Simulation summary

- Nb2RuN3 (space group P-3m1, no. 164): MACE-MPA-0 (machine-learned potential) lowest optical phonon frequency at Γ (imaginary shown as negative) -204.7 cm⁻¹